Relaxed structures from a DFT study of the reaction O-H* + Mg(EtCp)2 → O-Mg(EtCp)* + EtCpH (first ligand exchange) on α-cristobalite SiO2(101) with 4.9 single silanols per nm²

They can include metastable forms, forms that only their symmetry keeps from distorting, and reference structures, such as a clean host or a free molecule. Many lattices were held, and may come from another functional. Learned potentials proposed many of the starting structures, and made any amorphous part.

A slab (14 C, 34 H, 1 Mg, 64 O and 32 Si atoms), relaxed in r2SCAN+rVV10 with the first 40 atoms held:
145
Lattice="12.8567 0 0 -2.0524 12.6918 0 0 0 27.5" pbc="T T F"
H 7.08 2.814 6
H 3.353 5.987 6
H -0.375 9.16 6
H 8.755 12.333 6
H 1.73 0.184 6.474
H 10.859 3.357 6.474
H 7.132 6.53 6.474
H 3.405 9.703 6.474
O 5.86 1.102 7.332
O 2.133 4.275 7.332
O 11.262 7.448 7.332
O 7.535 10.621 7.332
Si 6.589 2.542 7.355
Si 2.862 5.715 7.355
Si -0.866 8.888 7.355
Si 8.264 12.061 7.355
Si 2.254 0.294 7.843
O 9.266 0.518 7.774
Si 11.383 3.467 7.843
O 5.539 3.691 7.774
Si 7.656 6.64 7.843
O 1.812 6.864 7.774
Si 3.929 9.813 7.843
O 10.942 10.037 7.774
O 0 2.816 7.898
O 9.129 5.989 7.898
O 5.402 9.162 7.898
O 1.675 12.335 7.898
Si 5.232 0.017 8.345
O 2.383 1.84 8.29
Si 1.505 3.19 8.345
O 11.512 5.013 8.29
Si 10.634 6.363 8.345
O 7.785 8.186 8.29
Si 6.907 9.536 8.345
O 4.058 11.358 8.29
O 7.806 2.577 8.414
O 4.078 5.75 8.414
O 0.351 8.923 8.414
O 9.48 12.096 8.414
Si 9.106 1.72 8.851
O 10.409 2.675 8.866
Si 5.375 4.893 8.85
O 6.683 5.842 8.867
Si 1.652 8.067 8.855
O 2.955 9.022 8.865
Si 10.775 11.236 8.851
O -0.774 12.188 8.867
O 5.273 0.626 9.84
O 1.512 3.815 9.835
O 10.679 6.993 9.828
O 6.957 10.178 9.82
O 5.138 4.331 10.345
O 10.538 10.65 10.337
O 8.914 1.152 10.35
O 1.471 7.515 10.362
O 5.543 8.465 11.215
Si 4.625 0.376 11.292
O 0.121 2.134 11.296
Si 0.883 3.564 11.3
O 9.257 5.314 11.254
Si 10.038 6.732 11.281
Si 6.298 9.898 11.259
O 1.745 11.675 11.271
O 3.623 1.595 11.624
O 9.004 7.928 11.611
O 5.255 11.087 11.587
O -0.137 4.761 11.665
Si 9.405 1.34 11.881
Si 5.672 4.506 11.862
Si 1.966 7.706 11.894
Si 11.054 10.825 11.861
O 7.144 3.859 11.986
O -0.333 10.171 12.009
O 10.874 0.714 12.097
O 3.447 7.104 12.104
O 9.506 2.898 12.307
Si 8.663 4.278 12.345
O 5.811 6.06 12.287
O 2.059 9.265 12.328
O -1.659 12.383 12.258
O 5.778 0.352 12.427
Si 12.418 1.073 12.393
O 2.072 3.582 12.399
O 11.194 6.744 12.408
Si 4.996 7.453 12.364
O 7.454 9.922 12.39
Si 1.179 10.618 12.354
O 8.355 0.549 12.821
Si 3.386 2.719 12.765
O 4.658 3.718 12.845
Si -0.327 5.909 12.804
O 0.939 6.91 12.846
Si 8.763 9.046 12.759
O 10.036 10.043 12.848
Si 5.07 12.195 12.757
O 8.821 5.029 13.784
O 5.195 8.171 13.817
O 1.305 11.385 13.792
O 12.55 1.691 13.889
H 0.58 1.902 14.206
O 3.083 2.004 14.196
H 6.096 8.153 14.173
O 8.41 8.314 14.171
H 4.876 10.497 14.191
O 4.942 11.461 14.195
H 3.404 1.1 14.301
H 7.153 2.407 14.261
O -0.457 5.284 14.289
H 8.76 7.422 14.296
H 8.407 4.551 14.527
H 11.655 4.699 14.456
H 1.177 10.875 14.597
H 9.974 2.385 14.862
C 7.215 2.904 15.222
H 8.894 0.177 15.435
H 5.252 3.965 15.351
H 3.049 12.19 15.719
H 10.612 0.224 15.848
C 6.206 3.727 15.801
C 9.642 2.168 15.885
C 9.634 0.653 16.084
C 8.32 2.837 16.128
H 10.39 2.617 16.548
H 5.647 11.231 16.589
C 3.114 12.606 16.717
H 3.452 1.35 16.814
H 3.748 9.627 16.895
H 9.393 0.398 17.121
Mg 6.394 1.837 17.113
C 6.665 4.146 17.071
C 4.298 0.878 17.297
C 7.959 3.594 17.276
H 5.24 8.995 17.603
C 5.13 11.17 17.551
C 4.489 9.786 17.683
C 4.118 12.27 17.672
H 6.128 4.784 17.76
H 8.594 3.758 18.138
H 5.893 11.294 18.328
C 4.765 1.159 18.603
H 3.978 9.68 18.643
C 5.92 0.362 18.833
H 4.323 1.858 19.301
H 6.492 0.316 19.752

A slab (14 C, 34 H, 1 Mg, 64 O and 32 Si atoms), relaxed in r2SCAN+rVV10 with the first 40 atoms held:
145
Lattice="12.8567 0 0 -2.0524 12.6918 0 0 0 27.5" pbc="T T F"
H 7.08 2.814 6
H 3.353 5.987 6
H -0.375 9.16 6
H 8.755 12.333 6
H 1.73 0.184 6.474
H 10.859 3.357 6.474
H 7.132 6.53 6.474
H 3.405 9.703 6.474
O 5.86 1.102 7.332
O 2.133 4.275 7.332
O 11.262 7.448 7.332
O 7.535 10.621 7.332
Si 6.589 2.542 7.355
Si 2.862 5.715 7.355
Si -0.866 8.888 7.355
Si 8.264 12.061 7.355
Si 2.254 0.295 7.843
O 9.267 0.518 7.773
Si 11.383 3.467 7.843
O 5.539 3.691 7.773
Si 7.656 6.64 7.843
O 1.812 6.864 7.773
Si 3.929 9.813 7.843
O 10.941 10.037 7.773
O 0 2.816 7.898
O 9.129 5.989 7.898
O 5.402 9.162 7.898
O 1.675 12.335 7.898
Si 5.232 0.017 8.345
O 2.383 1.84 8.29
Si 1.505 3.19 8.345
O 11.512 5.013 8.29
Si 10.634 6.363 8.345
O 7.785 8.186 8.29
Si 6.907 9.536 8.345
O 4.058 11.358 8.29
O 7.806 2.577 8.414
O 4.078 5.75 8.414
O 0.351 8.923 8.414
O 9.481 12.096 8.414
Si 9.101 1.72 8.84
O 10.409 2.67 8.866
Si 5.379 4.891 8.851
O 6.68 5.849 8.864
Si 1.65 8.064 8.856
O 2.953 9.02 8.866
Si 10.781 11.24 8.852
O -0.772 12.194 8.865
O 5.313 0.671 9.81
O 10.646 6.997 9.831
O 6.859 10.175 9.836
O 1.564 3.781 9.852
O 8.863 1.111 10.31
O 5.193 4.289 10.336
O 1.447 7.488 10.352
O 10.594 10.68 10.355
O 1.799 11.644 11.141
Si 4.587 0.393 11.208
O 0.059 2.15 11.254
Si 0.906 3.529 11.303
O 9.234 5.314 11.257
Si 10.009 6.737 11.291
O 5.506 8.468 11.296
Si 6.244 9.907 11.31
O 3.541 1.584 11.494
O -0.065 4.771 11.633
O 9.003 7.942 11.668
O 5.193 11.068 11.744
Si 9.386 1.302 11.823
Si 5.699 4.474 11.864
Si 1.951 7.682 11.883
Si 11.09 10.883 11.885
O 10.841 0.624 11.993
O 7.174 3.858 12.075
O 3.414 7.042 12.084
O -0.287 10.269 12.09
O 9.56 2.862 12.197
Si 12.346 1.095 12.34
O 5.791 6.03 12.259
O 2.071 9.25 12.258
Si 1.267 10.643 12.3
O -1.668 12.443 12.3
O 5.694 0.42 12.392
Si 8.716 4.235 12.359
O 11.189 6.734 12.397
Si 4.955 7.406 12.402
O 7.454 9.949 12.382
O 2.031 3.443 12.479
Si 3.413 2.635 12.724
O 8.337 0.543 12.784
O 4.66 3.65 12.796
Si -0.341 5.89 12.773
Si 8.772 9.105 12.778
O 10.057 10.088 12.836
Si 4.99 12.284 12.795
O 0.908 6.916 12.857
O 1.551 11.436 13.704
O 12.454 1.872 13.773
O 8.903 4.841 13.85
O 5.083 8.019 13.891
O 3.442 1.762 14.116
H 9.798 4.85 14.213
O -0.668 5.15 14.186
O 8.427 8.494 14.241
H -0.313 4.259 14.297
H 5.962 8.124 14.274
O 4.564 11.784 14.289
H 2.621 1.359 14.478
H 12.023 1.447 14.524
H -1.243 8.769 14.461
H 0.941 11.127 14.466
H 7.8 11.856 14.469
H 9.842 1.677 14.744
H 9.086 7.957 14.69
H 7.454 2.773 14.837
Mg 4.776 0.054 14.913
H -1.623 11.132 15.115
H 5.138 12.04 15.079
H 9.324 12.357 15.214
H 1.113 8.704 15.279
C 8.236 12.328 15.355
C 7.267 1.939 15.503
H -0.98 7.368 15.513
C -1.013 8.46 15.485
C 9.688 1.02 15.611
C -0.712 11.435 15.618
H 1.095 0.949 15.839
C 1.711 0.062 15.947
C 8.222 1.01 15.94
C 0.314 9.051 15.951
C 0.309 10.553 16.046
C 6.025 1.638 16.12
H 5.16 2.296 16.132
H 11.026 8.799 16.13
H 8.066 11.667 16.208
H 10.236 1.486 16.444
C 2.971 0.012 16.591
C 1.323 11.345 16.648
C 7.57 0.099 16.813
H 0.568 8.636 16.934
C 6.224 0.498 16.951
H 3.447 0.842 17.103
H 2.199 10.953 17.151
H 5.983 11.977 17.355
H 5.521 0.084 17.662

A slab (14 C, 34 H, 1 Mg, 64 O and 32 Si atoms), relaxed in r2SCAN+rVV10 with the first 40 atoms held:
145
Lattice="12.8567 0 0 -2.0524 12.6918 0 0 0 27.5" pbc="T T F"
H 7.08 2.814 6
H 3.353 5.987 6
H -0.375 9.16 6
H 8.755 12.333 6
H 1.73 0.184 6.474
H 10.859 3.357 6.474
H 7.132 6.53 6.474
H 3.405 9.703 6.474
O 5.86 1.102 7.332
O 2.133 4.275 7.332
O 11.262 7.448 7.332
O 7.535 10.621 7.332
Si 6.589 2.542 7.355
Si 2.862 5.715 7.355
Si -0.866 8.888 7.355
Si 8.264 12.061 7.355
Si 2.254 0.295 7.843
O 9.267 0.518 7.773
Si 11.383 3.467 7.843
O 5.539 3.691 7.773
Si 7.656 6.64 7.843
O 1.812 6.864 7.773
Si 3.929 9.813 7.843
O 10.941 10.037 7.773
O 0 2.816 7.898
O 9.129 5.989 7.898
O 5.402 9.162 7.898
O 1.675 12.335 7.898
Si 5.232 0.017 8.345
O 2.383 1.84 8.29
Si 1.505 3.19 8.345
O 11.512 5.013 8.29
Si 10.634 6.363 8.345
O 7.785 8.186 8.29
Si 6.907 9.536 8.345
O 4.058 11.358 8.29
O 7.806 2.577 8.414
O 4.078 5.75 8.414
O 0.351 8.923 8.414
O 9.481 12.096 8.414
Si 9.102 1.72 8.842
O 10.409 2.671 8.866
Si 5.38 4.891 8.851
O 6.68 5.85 8.865
Si 1.651 8.065 8.855
O 2.953 9.021 8.866
Si 10.78 11.237 8.854
O -0.773 12.193 8.866
O 5.312 0.676 9.808
O 10.66 7.004 9.824
O 6.86 10.179 9.835
O 1.544 3.777 9.858
O 8.868 1.123 10.319
O 5.201 4.294 10.339
O 1.453 7.489 10.351
O 10.583 10.665 10.352
O 1.78 11.657 11.128
Si 4.577 0.401 11.202
O 9.24 5.305 11.224
O 0.059 2.143 11.282
Si 0.895 3.528 11.315
Si 10.004 6.734 11.27
O 5.507 8.482 11.306
Si 6.249 9.92 11.311
O 3.541 1.6 11.489
O 8.978 7.927 11.627
O -0.079 4.766 11.661
O 5.197 11.081 11.743
Si 9.383 1.311 11.837
Si 5.699 4.488 11.868
Si 1.95 7.696 11.882
Si 11.075 10.854 11.886
O 10.833 0.628 12.014
O 7.177 3.881 12.095
O 3.411 7.057 12.1
O -0.294 10.256 12.081
O 9.557 2.872 12.216
O 2.073 9.267 12.246
O 5.787 6.045 12.261
Si 1.255 10.652 12.288
O -1.688 12.415 12.295
O 5.684 0.426 12.386
Si 12.346 1.077 12.358
Si 8.724 4.252 12.351
O 11.172 6.744 12.389
Si 4.953 7.422 12.411
O 7.466 9.965 12.377
O 2.032 3.457 12.483
Si 3.414 2.649 12.721
O 8.325 0.558 12.792
O 4.661 3.663 12.798
Si -0.354 5.912 12.774
O 0.898 6.931 12.843
Si 8.757 9.071 12.758
O 10.054 10.04 12.839
Si 4.982 12.294 12.795
O 1.533 11.457 13.685
O 12.479 1.822 13.801
O 8.944 4.911 13.822
O 5.087 8.03 13.902
O 3.441 1.774 14.112
H 9.844 4.878 14.178
O -0.705 5.227 14.209
O 8.396 8.393 14.19
H 5.972 8.168 14.261
O 4.547 11.793 14.284
H -0.242 4.414 14.437
H 8.787 7.539 14.404
H 2.614 1.399 14.489
H 0.927 11.149 14.459
H 12.063 1.399 14.562
H -0.371 8.941 14.744
H 9.792 2.029 14.847
Mg 4.749 0.072 14.892
H 7.321 2.861 14.901
H 9.961 0.28 14.961
H -1.711 11.38 15.079
H 5.108 12.045 15.088
H 2.141 8.761 15.155
C 9.656 1.176 15.525
C 7.195 1.989 15.533
C -0.78 11.596 15.593
H 1.253 7.318 15.661
C 0.07 9.135 15.734
H 1.18 1.103 15.943
C 8.207 1.095 15.901
C 1.391 8.383 15.86
C 0.188 10.622 15.949
C 1.73 0.169 15.997
C 5.984 1.592 16.162
H 5.095 2.211 16.238
H 11.629 1.414 16.489
H -0.648 8.718 16.453
C 2.994 -0.001 16.618
C 1.25 11.307 16.597
C 7.626 0.109 16.745
C 10.565 1.332 16.748
C 6.266 0.43 16.936
H 1.808 8.484 16.865
H 2.118 10.84 17.047
H 3.521 0.761 17.181
H 6.101 11.989 17.233
H 10.292 2.223 17.317
H 10.472 0.47 17.412
H 3.545 12.628 17.63

A slab (14 C, 34 H, 1 Mg, 64 O and 32 Si atoms), relaxed in r2SCAN+rVV10 with the first 40 atoms held:
145
Lattice="12.8567 0 0 -2.0524 12.6918 0 0 0 27.5" pbc="T T F"
H 7.08 2.814 6
H 3.353 5.987 6
H -0.375 9.16 6
H 8.755 12.333 6
H 1.73 0.184 6.474
H 10.859 3.357 6.474
H 7.132 6.53 6.474
H 3.405 9.703 6.474
O 5.86 1.102 7.332
O 2.133 4.275 7.332
O 11.262 7.448 7.332
O 7.535 10.621 7.332
Si 6.589 2.542 7.355
Si 2.862 5.715 7.355
Si -0.866 8.888 7.355
Si 8.264 12.061 7.355
Si 2.254 0.295 7.843
O 9.267 0.518 7.773
Si 11.383 3.467 7.843
O 5.539 3.691 7.773
Si 7.656 6.64 7.843
O 1.812 6.864 7.773
Si 3.929 9.813 7.843
O 10.941 10.037 7.773
O 0 2.816 7.898
O 9.129 5.989 7.898
O 5.402 9.162 7.898
O 1.675 12.335 7.898
Si 5.232 0.017 8.345
O 2.383 1.84 8.29
Si 1.505 3.19 8.345
O 11.512 5.013 8.29
Si 10.634 6.363 8.345
O 7.785 8.186 8.29
Si 6.907 9.536 8.345
O 4.058 11.358 8.29
O 7.806 2.577 8.414
O 4.078 5.75 8.414
O 0.351 8.923 8.414
O 9.481 12.096 8.414
Si 9.101 1.721 8.844
Si 5.375 4.892 8.846
O 10.409 2.67 8.866
O 6.681 5.844 8.866
Si 1.65 8.065 8.852
O 2.953 9.02 8.865
Si 10.782 11.24 8.85
O -0.772 12.195 8.865
O 5.325 0.666 9.81
O 10.675 6.974 9.838
O 6.872 10.155 9.85
O 1.548 3.78 9.855
O 8.863 1.134 10.325
O 5.139 4.305 10.328
O 1.447 7.489 10.344
O 10.603 10.67 10.351
O 1.796 11.642 11.136
Si 4.599 0.381 11.207
O 0.056 2.156 11.275
Si 0.91 3.532 11.318
O 9.241 5.3 11.27
Si 10.048 6.705 11.299
O 5.521 8.424 11.287
Si 6.262 9.861 11.322
O 3.561 1.575 11.494
O 9.034 7.92 11.64
O -0.054 4.772 11.672
Si 9.383 1.299 11.844
Si 5.69 4.45 11.84
O 5.216 11.019 11.775
O 7.163 3.808 11.946
Si 1.965 7.688 11.867
Si -1.752 10.88 11.876
O 10.841 0.621 11.989
O 3.418 7.013 12.05
O -0.277 10.256 12.092
O 2.11 9.258 12.233
Si 12.346 1.087 12.346
O 9.535 2.85 12.27
Si 8.677 4.219 12.343
O 5.808 5.998 12.285
Si 1.279 10.634 12.295
O -1.66 12.439 12.284
O 5.709 0.386 12.388
O 11.203 6.695 12.425
Si 4.952 7.371 12.391
O 7.457 9.853 12.417
O 2.053 3.435 12.472
Si 3.425 2.623 12.724
O 8.348 0.506 12.794
O 4.68 3.628 12.801
Si -0.294 5.897 12.82
Si 8.819 9.06 12.769
O 10.063 10.092 12.829
Si 5.001 12.25 12.807
O 0.914 6.97 12.853
O 1.553 11.42 13.706
O 12.444 1.829 13.793
O 8.829 4.782 13.853
O 5.036 7.995 13.88
O 3.454 1.745 14.112
H 8.581 5.69 14.056
O 8.606 8.351 14.221
H -0.668 4.305 14.336
O -0.399 5.229 14.285
H 5.894 8.146 14.288
O 4.563 11.771 14.305
H 2.625 1.377 14.494
H 12.011 1.408 14.545
H -1.364 8.858 14.488
H 0.933 11.126 14.464
H 9.346 8.389 14.838
Mg 4.764 0.055 14.906
H 9.8 1.972 14.862
H 7.35 2.823 14.87
H 9.951 0.22 14.991
H -1.667 11.26 15.122
H 5.123 12.04 15.103
H 0.99 8.726 15.263
C 9.654 1.126 15.545
C 7.205 1.967 15.519
H -1.123 7.443 15.528
C -1.131 8.536 15.508
C -0.742 11.519 15.625
H 1.147 1.039 15.856
C 8.202 1.069 15.917
C 1.728 0.129 15.961
C 0.215 9.098 15.95
C 0.251 10.6 16.044
C 5.987 1.605 16.153
H 5.104 2.236 16.203
H 10.933 8.894 16.178
H 11.628 1.331 16.514
C 2.987 0.031 16.604
C 1.291 11.352 16.65
C 7.603 0.115 16.785
C 10.561 1.284 16.769
H 0.477 8.677 16.928
C 6.247 0.46 16.958
H 3.491 0.84 17.121
H 2.156 10.926 17.146
H 10.309 2.196 17.316
H 6.065 12.004 17.302
H 10.44 0.442 17.454
H 5.569 0.001 17.667

A slab (14 C, 34 H, 1 Mg, 64 O and 32 Si atoms), relaxed in r2SCAN+rVV10 with the first 40 atoms held:
145
Lattice="12.8567 0 0 -2.0524 12.6918 0 0 0 27.5" pbc="T T F"
H 7.08 2.814 6
H 3.353 5.987 6
H -0.375 9.16 6
H 8.755 12.333 6
H 1.73 0.184 6.474
H 10.859 3.357 6.474
H 7.132 6.53 6.474
H 3.405 9.703 6.474
O 5.86 1.102 7.332
O 2.133 4.275 7.332
O 11.262 7.448 7.332
O 7.535 10.621 7.332
Si 6.589 2.542 7.355
Si 2.862 5.715 7.355
Si -0.866 8.888 7.355
Si 8.264 12.061 7.355
Si 2.254 0.294 7.843
O 9.266 0.518 7.774
Si 11.383 3.467 7.843
O 5.539 3.691 7.774
Si 7.656 6.64 7.843
O 1.812 6.864 7.774
Si 3.929 9.813 7.843
O 10.942 10.037 7.774
O 0 2.816 7.898
O 9.129 5.989 7.898
O 5.402 9.162 7.898
O 1.675 12.335 7.898
Si 5.232 0.017 8.345
O 2.383 1.84 8.29
Si 1.505 3.19 8.345
O 11.512 5.013 8.29
Si 10.634 6.363 8.345
O 7.785 8.186 8.29
Si 6.907 9.536 8.345
O 4.058 11.358 8.29
O 7.806 2.577 8.414
O 4.078 5.75 8.414
O 0.351 8.923 8.414
O 9.48 12.096 8.414
Si 9.102 1.72 8.85
O 10.411 2.668 8.868
Si 5.379 4.894 8.854
O 6.682 5.85 8.866
Si 1.646 8.064 8.851
O 2.955 9.015 8.869
Si 10.782 11.241 8.85
O -0.772 12.195 8.867
O 5.239 0.641 9.836
O 1.549 3.816 9.831
O 10.677 7.007 9.821
O 6.946 10.143 9.841
O 8.863 1.154 10.343
O 1.409 7.473 10.335
O 10.591 10.674 10.348
O 5.199 4.336 10.36
O 9.287 5.269 11.207
Si 4.617 0.387 11.303
O 0.154 2.119 11.27
Si 0.917 3.546 11.286
Si 10.025 6.711 11.26
O 5.476 8.493 11.273
Si 6.301 9.888 11.295
O 1.809 11.645 11.301
O -0.127 4.734 11.619
O 8.965 7.879 11.608
O 5.296 11.102 11.634
O 3.594 1.58 11.672
Si 9.407 1.321 11.857
Si 5.7 4.525 11.89
Si 1.927 7.643 11.858
Si 11.085 10.847 11.88
O 10.88 0.675 11.97
O 3.396 6.986 12.005
O 7.182 3.923 12.096
O -0.3 10.223 12.085
O 9.543 2.872 12.294
O 5.789 6.083 12.324
O 2.072 9.199 12.26
O -1.673 12.398 12.328
O 5.81 0.41 12.397
Si 12.395 1.087 12.354
O 2.078 3.574 12.409
Si 8.73 4.266 12.359
O 11.185 6.739 12.386
Si 4.907 7.434 12.353
O 7.456 9.861 12.428
Si 1.242 10.582 12.393
O 8.399 0.529 12.844
Si 3.409 2.732 12.807
O 4.68 3.726 12.846
Si -0.364 5.861 12.758
O 0.91 6.857 12.844
Si 8.795 9.005 12.763
O 10.037 10.037 12.802
Si 5.066 12.233 12.769
O 12.53 1.845 13.793
O 8.927 4.988 13.811
O 5.029 8.195 13.795
O 1.367 11.196 13.89
H 9.832 4.986 14.16
O -0.719 5.139 14.175
H 8.6 7.343 14.239
O 8.669 8.306 14.218
H 2.253 11.399 14.215
O 4.753 11.533 14.205
H 8.62 11.788 14.197
O 3.275 2.116 14.295
H -0.38 4.242 14.296
H 5.11 10.646 14.341
H 12.053 1.404 14.517
H 2.511 1.558 14.471
H 4.833 7.694 14.592
H -1.148 11.469 14.999
C 8.823 12.304 15.127
H 9.184 1.072 15.25
H 10.621 10.147 15.322
C 10.088 0.663 15.684
H 6.632 9.147 15.774
C 11.031 11.061 15.763
C 9.919 12.043 16.004
H 7.686 6.801 16.397
H 9.489 8.525 16.639
C 6.723 9.573 16.767
H -0.246 9.98 16.765
C 10.681 1.044 16.912
H 4.976 10.967 16.913
C -1.013 10.72 17.004
C 11.836 0.236 17.109
Mg 7.915 11.523 17.094
H 9.138 6.128 17.152
C 8.323 6.845 17.285
C 5.859 10.532 17.364
H -0.506 11.601 17.407
C 8.862 8.26 17.497
H 10.325 1.816 17.58
C 7.767 9.269 17.687
H -1.648 10.308 17.795
H 12.512 0.299 17.952
H 7.718 6.524 18.138
H 9.512 8.276 18.379
C 6.369 10.839 18.65
C 7.544 10.059 18.847
H 5.93 11.522 19.365
H 8.155 10.04 19.741

A slab (16 H, 64 O and 32 Si atoms), relaxed in r2SCAN+rVV10 with the first 40 atoms held:
112
Lattice="12.8567 0 0 -2.0524 12.6918 0 0 0 27.5" pbc="T T F"
H 7.08 2.814 6
H 3.353 5.987 6
H -0.375 9.16 6
H 8.755 12.333 6
H 1.73 0.184 6.474
H 10.859 3.357 6.474
H 7.132 6.53 6.474
H 3.405 9.703 6.474
O 5.86 1.102 7.332
O 2.133 4.275 7.332
O 11.262 7.448 7.332
O 7.535 10.621 7.332
Si 6.589 2.542 7.355
Si 2.862 5.715 7.355
Si -0.866 8.888 7.355
Si 8.264 12.061 7.355
Si 2.254 0.294 7.843
O 9.266 0.518 7.774
Si 11.383 3.467 7.843
O 5.539 3.691 7.774
Si 7.656 6.64 7.843
O 1.812 6.864 7.774
Si 3.929 9.813 7.843
O 10.942 10.037 7.774
O 0 2.816 7.898
O 9.129 5.989 7.898
O 5.402 9.162 7.898
O 1.675 12.335 7.898
Si 5.232 0.017 8.345
O 2.383 1.84 8.29
Si 1.505 3.19 8.345
O 11.512 5.013 8.29
Si 10.634 6.363 8.345
O 7.785 8.186 8.29
Si 6.907 9.536 8.345
O 4.058 11.358 8.29
O 7.806 2.577 8.414
O 4.078 5.75 8.414
O 0.351 8.923 8.414
O 9.48 12.096 8.414
Si 9.105 1.72 8.856
O 10.409 2.674 8.867
Si 5.373 4.892 8.851
O 6.682 5.842 8.868
Si 1.653 8.067 8.853
O 2.955 9.023 8.866
Si 10.78 11.239 8.855
O -0.773 12.193 8.867
O 5.266 0.659 9.823
O 1.528 3.833 9.823
O 10.661 6.973 9.839
O 6.937 10.174 9.825
O 5.127 4.319 10.34
O 8.91 1.168 10.364
O 1.47 7.499 10.354
O 10.584 10.675 10.358
O 0.076 2.155 11.225
O 5.517 8.466 11.226
O 1.753 11.667 11.212
Si 4.589 0.392 11.257
Si 0.859 3.576 11.263
O 9.19 5.332 11.28
Si 10.011 6.733 11.294
Si 6.273 9.9 11.265
O 3.561 1.59 11.592
O -0.16 4.776 11.61
O 9.004 7.954 11.616
O 5.234 11.089 11.605
Si 9.373 1.345 11.907
Si 5.632 4.49 11.867
Si 1.945 7.704 11.89
Si 11.064 10.878 11.894
O 7.104 3.847 12.015
O 10.856 0.756 12.137
O 3.421 7.097 12.131
O -0.318 10.269 12.126
O 5.776 6.046 12.282
O 2.06 9.269 12.282
O -1.68 12.442 12.285
O 5.746 0.4 12.389
Si 12.403 1.134 12.374
O 9.464 2.901 12.354
O 2.022 3.583 12.388
Si 8.619 4.277 12.367
O 11.166 6.737 12.424
Si 4.974 7.446 12.374
O 7.432 9.934 12.393
Si 1.228 10.648 12.367
Si 3.331 2.705 12.746
Si 5.008 12.218 12.747
O 8.335 0.519 12.835
O 4.607 3.697 12.837
Si -0.353 5.89 12.78
O 0.894 6.921 12.828
Si 8.758 9.079 12.757
O 10.02 10.087 12.845
O -0.242 1.846 13.828
O 8.748 5.027 13.811
O 5.21 8.147 13.828
O 1.446 11.37 13.816
H 0.665 1.829 14.168
O 2.982 1.966 14.156
H -0.466 4.213 14.245
O -0.533 5.174 14.22
H 6.117 8.099 14.167
O 8.409 8.361 14.177
H 2.339 11.301 14.183
O 4.662 11.503 14.169
H 3.276 1.05 14.251
H 8.819 7.504 14.343
H 5.01 10.615 14.314
H 8.985 4.493 14.574

A slab (7 C, 24 H, 1 Mg, 64 O and 32 Si atoms), relaxed in r2SCAN+rVV10 with the first 40 atoms held:
128
Lattice="12.8567 0 0 -2.0524 12.6918 0 0 0 27.5" pbc="T T F"
H 7.08 2.814 6
H 3.353 5.987 6
H -0.375 9.16 6
H 8.755 12.333 6
H 1.73 0.184 6.474
H 10.859 3.357 6.474
H 7.132 6.53 6.474
H 3.405 9.703 6.474
O 5.86 1.102 7.332
O 2.133 4.275 7.332
O 11.262 7.448 7.332
O 7.535 10.621 7.332
Si 6.589 2.542 7.355
Si 2.862 5.715 7.355
Si -0.866 8.888 7.355
Si 8.264 12.061 7.355
Si 2.254 0.295 7.843
O 9.267 0.518 7.773
Si 11.383 3.467 7.843
O 5.539 3.691 7.773
Si 7.656 6.64 7.843
O 1.812 6.864 7.773
Si 3.929 9.813 7.843
O 10.941 10.037 7.773
O 0 2.816 7.898
O 9.129 5.989 7.898
O 5.402 9.162 7.898
O 1.675 12.335 7.898
Si 5.232 0.017 8.345
O 2.383 1.84 8.29
Si 1.505 3.19 8.345
O 11.512 5.013 8.29
Si 10.634 6.363 8.345
O 7.785 8.186 8.29
Si 6.907 9.536 8.345
O 4.058 11.358 8.29
O 7.806 2.577 8.414
O 4.078 5.75 8.414
O 0.351 8.923 8.414
O 9.481 12.096 8.414
Si 9.105 1.719 8.852
O 10.407 2.675 8.866
Si 5.377 4.892 8.859
O 6.681 5.847 8.866
Si 1.651 8.068 8.86
O 2.958 9.017 8.864
Si 10.781 11.238 8.856
O -0.776 12.196 8.863
O 5.264 0.66 9.82
O 1.517 3.834 9.823
O 10.636 6.997 9.828
O 6.943 10.17 9.824
O 8.906 1.143 10.352
O 5.182 4.334 10.367
O 1.452 7.532 10.372
O 10.581 10.668 10.354
Si 4.536 0.401 11.233
O 0.019 2.196 11.232
O 5.461 8.499 11.226
Si 6.245 9.916 11.246
O 1.709 11.681 11.19
Si 0.827 3.603 11.258
O 9.153 5.355 11.257
Si 9.95 6.769 11.266
O 3.535 1.632 11.532
O 5.212 11.13 11.533
O -0.174 4.828 11.58
O 8.941 7.989 11.593
Si 9.365 1.36 11.891
Si 5.613 4.531 11.92
Si 1.891 7.766 11.92
Si 11.055 10.889 11.892
O -0.338 10.285 12.149
O 10.833 0.763 12.163
O 7.09 3.944 12.191
O 3.364 7.15 12.173
O 9.452 2.924 12.273
O 5.707 6.095 12.321
O 2.009 9.317 12.333
O -1.7 12.463 12.251
O 5.707 0.434 12.371
Si 12.384 1.149 12.378
O 1.983 3.602 12.39
Si 8.642 4.316 12.402
O 11.106 6.79 12.399
Si 4.915 7.498 12.391
O 7.379 9.966 12.4
Si 1.201 10.732 12.44
Si 3.293 2.708 12.721
Si -0.417 5.936 12.741
Si 8.716 9.112 12.744
Si 4.98 12.261 12.655
O 8.307 0.54 12.819
O 4.558 3.715 12.841
O 0.838 6.948 12.844
O 9.978 10.115 12.829
O -0.235 1.842 13.836
O 5.177 8.241 13.828
O 1.486 11.506 13.794
O 8.904 4.992 13.862
H 3.117 0.938 14.079
O 2.952 1.898 14.092
O -0.772 5.189 14.147
O 4.618 11.463 14.069
H 0.673 1.792 14.171
H 9.824 4.97 14.168
H 6.08 8.152 14.172
O 8.358 8.393 14.162
H 5.073 10.615 14.202
H -0.398 4.312 14.295
H 8.777 7.547 14.358
H 6.321 1.906 14.574
Mg 2.816 11.635 15.132
H 7.478 2.973 15.376
C 6.629 2.306 15.547
H 5.799 2.914 15.916
H 7.861 0.644 16.159
C 6.989 1.196 16.53
H 4.023 1.454 16.586
C 5.877 0.223 16.801
C 4.48 0.497 16.798
C 3.98 11.546 17.141
C 1.734 11.999 17.145
H 4.927 11.028 17.239
H 0.66 11.888 17.221
C 2.692 10.978 17.348
H 7.309 1.652 17.476
H 2.485 9.957 17.642
